Simulation summary

At the rev-vdW-DF2//r²SCAN+rVV10 level, the reaction MoO2Cl2 → MoO2Cl* + Cl* at a full inhibitor layer of pyridine (bound by pyridine → C5H4N* + ½ H2; 4.7 per nm²), less one molecule per cell, on pristine Cu(111) (1.48 nm² surface unit cell) (remark: not checked against measurements; the inhibitors move aside, over an unknown barrier) shows a transition-state energy referenced to the reactants at infinite separation of -0.73 eV, a ΔE‡ (from the adsorbed state) of 0.37 eV, a ΔE‡ shift of the TS level by the inhibitor (inhibited − uninhibited, best site on each) of 0.03 eV and a reaction energy to the adsorbed products, relative to the separated reactants of -1.33 eV.
According to r2SCAN, diffusion of interstitial germanium in diamond (C) (path: the lowest for long-range travel, charge 0) (remark: a change of spin could lower the barrier; this method missed its lab check) has a minimum eigenvalue of ΔP<sub>ij</sub> = P<sub>ij</sub>(saddle) − ⟨P<sub>ij</sub>(ground state)⟩, averaged over orientations, P being the elastic dipole tensor (positive for expansion) of -40.8 eV, a middle principal value of the elastic dipole difference between the transition state and the orientational average of the ground state, positive for expansion of 11.6 eV and a largest principal value of the saddle-point elastic dipole tensor relative to the orientationally averaged ground-state dipole tensor (positive for lattice expansion) of 39.2 eV.
At the r2SCAN level, diffusion of interstitial potassium in AlN (path: the lowest for long-range travel within one plane, charge +1) (remark: depends on the cell's size; not checked against measurements) shows an activation energy for migration of 1.12 eV.
At the HSE06 + a hydrogenic model with r²SCAN's band mass level, nitrogen at an interstitial site in tetragonal SnO (remark: an unsure finite-size correction; a lower state may be missing; this method missed its lab check) shows an acceptor ionization energy (0/−1) of 0.11 eV and a charge-state transition level (0/−1) under the CBM of 0.23 eV.
According to transition-state theory on optB88-vdW//r²SCAN+rVV10, MoCl5 adsorbed on a full inhibitor layer of acetylacetone (enol) (bound by Hacac + OH* → C5H7O2* + H2O; 3.1 per nm²), less one molecule per cell, on a-Ta<sub>2</sub>O<sub>5</sub> with a surface OH coverage of 4.7 per nm² (cell footprint 1.27 nm², gas pressure set to 10 Pa) (remark: not checked against measurements; one patch of a glass that a learned potential made; the slab has a lower form; with estimated vibrations) has a log10(equilibrium coverage) of the molecularly adsorbed species at 400 °C, as a fraction of sites and with reactions neglected of -1.8.
According to r²SCAN+rVV10, the etch step (*O)3Si(OH) + HF(g) + H2O(g) → (*O)3SiF + H2O(g) + H2O(g) (HF replacing OH, with H2O as the proton's relay) on amorphous SiO<sub>2</sub> surface with 4.1 OH nm⁻² (four-coordinate silicon site, initial bond distances to oxygen 1.60, 1.63, 1.64 and 1.64 Å, 1.45 nm² cell) (remark: one patch of a glass that a learned potential made; one site of one small amorphous model; the surface is metastable, as it has a lower form) has a length of the newly formed Si-F bond in the product of 1.58 Å.
At the rev-vdW-DF2 level, an adatom of Ru on free-standing monolayer 2H-MoSe2 shows a thermodynamically stable charge state with the Fermi level at mid-gap of 0.00 e.
According to r²SCAN+rVV10, a tetragonal P4mm PbTiO<sub>3</sub>(001) ferroelectric capacitor with Pd(001) electrodes under short-circuit boundary conditions (16 cation planes thick, ending in TiO2 below and PbO above, fcc Pd strained to fit the film, abrupt single-domain model, polarized toward the top interface, at the interface that the polarization points away from) (remark: not checked against measurements) has a distance between the film's outermost cation plane and the first electrode plane of 2.37 Å, a vertical buckling in the electrode's terminating layer at the interface of 0.00 Å, a Bader charge summed over the near half of the electrode, per interface area of 1.81 e/nm², an average Bader charge of the film's outermost O atoms of -1.12 e and a Δz<sub>max</sub> of the film's O beyond its outermost cations of 0.31 Å.
According to LC-ωPBE-D3(BJ)/SMD//B3LYP-D4 with no outer waters and a literature proton hydration energy, the dissociation H<sub>2</sub>CO<sub>3</sub> ⇌ HCO<sub>3</sub>⁻ + H⁺ in water (ligand, in any protonation state: carbonate) (remark: the same calculation in ωB97M-V/SMD missed its lab check; the method's mean absolute error on like measurements is 3.8 log units) has an acidity constant pK_a at 25 °C of 4.3.
According to r²SCAN with semicore states, an O atom (bonded to 2 Ga and 1 Zn at 1.83 to 2.12 Å) in glassy InGaZnO<sub>4</sub> (defect-free, melt-quenched sample 2) (remark: such values missed their lab check; a learned potential made the glass) has a ¹⁷O QCC (C_Q) of 4.43 MHz.
According to r²SCAN-D4//ωB97X-D3(BJ), gaseous GaMe3(OMe2) (name: (dimethyl ether)trimethylgallium) (remark: not checked against measurements) has a VIE of 8.47 eV and an IP_ad of 7.55 eV.
In the lab, HfSb (P213) shows a = 5.59 Å (FeSi type (B20)). According to r2SCAN, HfSb (space group P2<sub>1</sub>3, no. 198) has an a of 5.611 Å.
At the binary-encounter-Bethe (BEB) theory on Hartree-Fock orbitals with an ωB97M-V threshold level, gaseous GaCl2(OH2) (name: aquadichlorogallium) (remark: not checked against measurements) shows a rate coefficient for ionization by electron impact (Maxwell–Boltzmann distribution, k_BT_e = 2 eV) of 3.1e-16 m³/s, a rate coefficient for ionization by electron impact (Maxwell–Boltzmann distribution, k_BT_e = 3 eV) of 2.4e-15 m³/s, a rate coefficient for ionization by electron impact (Maxwell–Boltzmann distribution, k_BT_e = 5 eV) of 1.6e-14 m³/s and a rate coefficient for ionization by electron impact (Maxwell–Boltzmann distribution, k_BT_e = 10 eV) of 8e-14 m³/s.
At the DD-r²SCAN level, an oxygen vacancy in ZnO (spin magnetic moments of 1 and 0 μB in charge states +1 and 0, respectively) (remark: one charge is never the lowest (negative U); from an extrapolated curve; such barriers missed their lab check, and real ones can be far lower) shows a classical electron-capture energy barrier from the crossing of the configuration-coordinate curves, initial charge +1 of 0.02 eV.
At the r²SCAN-D4//PBE0-D3(BJ) level, the gas-phase reaction TeMe(NMe2) → TeMe + NMe2 (remark: not checked against measurements; spin-orbit coupling is treated only roughly) shows an enthalpy of bond dissociation at 298 K of 147.7 kJ/mol.
According to rev-vdW-DF2//r²SCAN+rVV10, the reaction SiH4 → SiH3* + H* (opening one of the surface's Si-Ge bonds) on 2×1 reconstruction of the Si<sub>0.5</sub>Ge<sub>0.5</sub> (100) surface terminated with one chlorine per dimerized atom (1.22 nm² surface unit cell) (remark: r2SCAN+rVV10 missed its lab check on barriers; one random arrangement of the alloy) has a ΔE‡ (from the adsorbed state) of 1.80 eV and a transition-state energy referenced to the reactants at infinite separation of 1.67 eV.
At the a collision-limit estimate on ωB97M-V//PBE0-D3(BJ) level, the gas-phase reaction ReEt(CO)5 → ReEt(CO)4 + CO (remark: not checked against measurements) shows a log10 k<sub>∞</sub> (s⁻¹), upper bound, 200 °C of 4.8, a log10 k<sub>∞</sub> (s⁻¹), upper bound, 300 °C of 7.0 and a log10 k<sub>∞</sub> (s⁻¹), upper bound, 400 °C of 8.5.
According to r²SCAN+rVV10, HfCp2Cl2 adsorbed on Si(100)-(2×1), with one H on each dimer atom (coverage 0.85 per nm², intact) has a total Bader charge summed over the adsorbate atoms, net of nuclear charge of -0.02 e and a shift in the local vacuum level above the surface upon adsorption of -0.26 eV.
At the RPBE//r²SCAN+rVV10 level, the ligand transfer F* + Hhfac → hfac* + HF, which hands hfac to a top Al atom (originally bonded to 2 O and 2 F) on amorphous Al<sub>2</sub>O<sub>3</sub> surface with an F coverage of 7.2 nm⁻² (surface unit cell of 1.11 nm²) (remark: not checked against measurements; one patch of a glass that a learned potential made; the surface is metastable, as it has a lower form) shows an E<sub>ads</sub> before reaction (negative = bound) of -0.29 eV, an energy of the separated products relative to the separated reactants of 0.46 eV, an energy of the adsorbed product state with respect to the separated reactants of 0.43 eV, a desorption energy of the gaseous reaction product of 0.03 eV and a reaction energy from the separated reactants to the separated products, in the surface's lowest form found of 0.30 eV.
According to LAK ΔSCF on r²SCAN geometries, a Ga atom (with a share of the trapped electrons; neighbours O at 1.85, 1.90 and 1.93 Å; nearest metal Ga at 2.47 Å; 1.4 Å from the defect) at an O vacancy (charge 0; the missing O was bonded to 2 Ga and 1 Zn; nearest metals Ga at 1.4 Å, Ga at 1.4 Å, Zn at 2.1 Å, In at 3.1 Å and Zn at 3.2 Å) in amorphous phase of In-Ga-Zn-O with 1:1:2 cation stoichiometry (remark: not checked against measurements; a learned potential made the glass) has a gallium 2p core-level binding energy minus its mean value in the film without defects of -0.48 eV.
At the transition-state theory with Eckart tunneling on PBE0-D3(BJ)//ωB97X-D3(BJ) level, the gas-phase abstraction AlF3 + CH3 → AlF2 + CH3F shows a log₁₀ of the second-order rate constant (cm³ molecule⁻¹ s⁻¹) in the infinite-pressure limit at 100 °C of -37.1, a log₁₀ of the second-order rate constant (cm³ molecule⁻¹ s⁻¹) in the infinite-pressure limit at 200 °C of -31.8, a log₁₀ of the second-order rate constant (cm³ molecule⁻¹ s⁻¹) in the infinite-pressure limit at 300 °C of -28.4 and a log₁₀ of the second-order rate constant (cm³ molecule⁻¹ s⁻¹) in the infinite-pressure limit at 400 °C of -25.9.
According to scalar-relativistic r²SCAN, an isolated pair of neutral Ru and Pt atoms (lowest electronic state found, spin-unrestricted) has an expectation value of the S² operator with the atoms 0.9 Å apart of 2.05, an expectation value of the S² operator with the atoms 1 Å apart of 2.04, an expectation value of the S² operator with the atoms 1.1 Å apart of 2.01, an expectation value of the S² operator with the atoms 1.2 Å apart of 2.01, an expectation value of the S² operator with the atoms 1.3 Å apart of 2.01 and an expectation value of the S² operator with the atoms 1.4 Å apart of 2.01.
According to r²SCAN+rVV10, the reaction Si-CH3 + H2O → Si-OH + CH4 of one molecule with one Si-CH3 bond in hydrogenated amorphous silicon carbon nitride (SiCN:H) with 39 at.% H (model composition Si<sub>36</sub>N<sub>22</sub>C<sub>28</sub>H<sub>54</sub>) (at one 1.85 Å bond picked for a low product, with the attacked Si bonded to 2 N and 2 C, and the leaving C to 3 H and 1 Si at angles of 108°, 110° and 114° to the bond, in the product) (remark: the glass is a bond-switching model) has a distance of the molecule's oxygen atom from the attacked silicon atom of 1.65 Å.
At the ωB97X-D3(BJ) level, gaseous InHCl (name: chlorohydridoindium) shows a ZPE of 0.150 eV.